Ba2SrTi3O9 (Pmm2), -1% uniaxial strain along [100] by SevenNet-l3i5+D3(BJ) (machine-learned potential) → energy difference ΔE with respect to the unstrained lattice 0.849 meV atom⁻¹, tension-positive uniaxial stress -2.125 GPa
WSSe, 2D slab, +0.8% biaxial strain in its plane by Stillinger-Weber (force field) → energy difference ΔE with respect to the unstrained lattice 1.802 meV atom⁻¹, average in-plane stress (tensile positive) 1.182 N/m
Hf3CN2 (P6322), +2.4% biaxial strain in the (0001) plane by r²SCAN (remark: doubtful) → energy difference ΔE with respect to the unstrained lattice 26.86 meV atom⁻¹
Co3Mn (Pm-3m), +1% biaxial strain in the (001) plane by MEAM (force field) → energy difference ΔE with respect to the unstrained lattice 1.558 meV atom⁻¹, average in-plane normal stress (+ tensile, − compressive) 2.198 GPa
Al2AsSb (P3m1), +1% uniaxial strain along [1-100] by PET-OMAD-S+D3(BJ) (machine-learned potential) → energy difference ΔE with respect to the unstrained lattice 0.650 meV atom⁻¹, tension-positive uniaxial stress 0.811 GPa
MgZn3O4 (I-42m), -0.75% biaxial strain in the (100) plane by rigid-ion Morse (force field) → energy difference ΔE with respect to the unstrained lattice 0.328 meV atom⁻¹, average in-plane normal stress (+ tensile, − compressive) -0.604 GPa
In2AlGaAs4 (Pm), +1% uniaxial strain along [100] by PBEsol → energy difference ΔE with respect to the unstrained lattice 0.695 meV atom⁻¹, tension-positive uniaxial stress 0.880 GPa
Li8HfO6 (R-3), +2.4% biaxial strain in the (0001) plane by PET-OMAD-S (machine-learned potential) → energy difference ΔE with respect to the unstrained lattice 5.992 meV atom⁻¹, average in-plane normal stress (+ tensile, − compressive) 4.349 GPa
Sn2GeSi (P-4m2), +1% uniaxial strain along [110] by PBEsol → energy difference ΔE with respect to the unstrained lattice 0.506 meV atom⁻¹, tension-positive uniaxial stress 0.665 GPa
HgCdSTe (R3m), -0.75% biaxial strain in the (10-10) plane by Stillinger-Weber (force field) → energy difference ΔE with respect to the unstrained lattice 0.877 meV atom⁻¹, average in-plane normal stress (+ tensile, − compressive) -0.656 GPa
SnSiS2Se2 (C2), +4.5% biaxial strain in the (001) plane, other dimensions held by CHGNet 0.3.0 (machine-learned potential) → energy difference ΔE with respect to the unstrained lattice 9.629 meV atom⁻¹, average in-plane normal stress (+ tensile, − compressive) 1.068 GPa
Hf3Zr2N5 (C2/m), -1.6% uniaxial strain along [001] by SevenNet-0 (machine-learned potential) → energy difference ΔE with respect to the unstrained lattice 3.001 meV atom⁻¹, tension-positive uniaxial stress -5.067 GPa
SiSn (P63mc), +2% uniaxial strain along [1-100] by PBEsol → energy difference ΔE with respect to the unstrained lattice 3.230 meV atom⁻¹, tension-positive uniaxial stress 1.914 GPa
Ru3Ni5Ge2Si2 (P3m1), +1.6% biaxial strain in the (0001) plane by MACE-MPA-0 (machine-learned potential) → energy difference ΔE with respect to the unstrained lattice 7.419 meV atom⁻¹, average in-plane normal stress (+ tensile, − compressive) 5.942 GPa
HfTi3O8 (C2/m), +3.6% biaxial strain in the (001) plane by rSCAN → energy difference ΔE with respect to the unstrained lattice 29.46 meV atom⁻¹, average in-plane normal stress (+ tensile, − compressive) 12.23 GPa
Ta2TiC3 (Immm), -1.5% biaxial strain in the (010) plane, other dimensions held by SevenNet-0 (machine-learned potential) → energy difference ΔE with respect to the unstrained lattice 11.30 meV atom⁻¹, average in-plane normal stress (+ tensile, − compressive) -11.60 GPa
Ti7CN6 (R-3m), -3.6% uniaxial strain along [1-100], other dimensions held by PET-MAD-S 1.6 (machine-learned potential) → energy difference ΔE with respect to the unstrained lattice 18.97 meV atom⁻¹, tension-positive uniaxial stress -18.11 GPa
ScAlIn2O6 (R3), -1.5% uniaxial strain along [0001] by PBE → energy difference ΔE with respect to the unstrained lattice 1.577 meV atom⁻¹, tension-positive uniaxial stress -2.888 GPa
BN, sheet, +2.4% uniaxial strain along a shortest lattice vector, other dimensions held by PBE → energy difference ΔE with respect to the unstrained lattice 13.49 meV atom⁻¹, σ2D (uniaxial, tensile positive) 6.512 N/m
MoGeSi (I4mm), +2.4% biaxial strain in the (110) plane, other dimensions held by MACE-MPA-0 (machine-learned potential) → energy difference ΔE with respect to the unstrained lattice 22.83 meV atom⁻¹, average in-plane normal stress (+ tensile, − compressive) 9.725 GPa
MgZnSiO4 (C2/m), -2% uniaxial strain along [010] by CHGNet 0.3.0 (machine-learned potential) → energy difference ΔE with respect to the unstrained lattice 0.263 meV atom⁻¹, tension-positive uniaxial stress -0.790 GPa
Sn2TeSSe2, 2D slab, +1.5% biaxial strain in its plane by PBE → energy difference ΔE with respect to the unstrained lattice 3.986 meV atom⁻¹, average in-plane stress (tensile positive) 1.029 N/m
TaNb2W3C5 (Cm), +2% biaxial strain in the (010) plane, other dimensions held by MACE-MPA-0 (machine-learned potential) → energy difference ΔE with respect to the unstrained lattice 16.60 meV atom⁻¹, average in-plane normal stress (+ tensile, − compressive) 10.66 GPa
AgCuAu2Sn2 (Cmcm), +2.4% biaxial strain in the (001) plane by r²SCAN (remark: doubtful) → energy difference ΔE with respect to the unstrained lattice 7.902 meV atom⁻¹